Simulation summary

With DFT (PBE), we obtain for Cd5HgSe2Te4 in P3m1 an a-axis lattice constant of 4.586 Å, a c-axis length of 22.53 Å, a ρ of 5.790 g/cm³ and an avg. NN distance rNN of 2.778 Å.
Calculations on intermetallic LiNi6Sn4 in R-3m with DFT (PBE) yield an a-axis lattice constant of 5.267 Å and a c-axis length of 20.65 Å.
With DFT (PBEsol), we obtain for Ga3PAs2 in Cm (Cm atomic arrangement with 44% mixed pairs) an a-axis lattice constant of 20.51 Å, a lattice parameter b of 3.950 Å, a c-axis length of 6.840 Å, a ρ of 4.957 g/cm³, an avg. NN distance rNN of 2.395 Å and a conventional unit cell angle β of 109.4 degrees.
Calculations on intermetallic RhCo4Ni in P3m1 (at 6 GPa) with DFT (PBEsol) yield an a-axis lattice constant of 2.497 Å, a c-axis length of 12.02 Å, a ρ of 10.16 g/cm³, an avg. NN distance rNN of 2.428 Å, a smallest first-neighbour distance of rhodium of 2.497 Å and a distance from rhodium to the furthest atom in its first coordination sphere of 2.573 Å.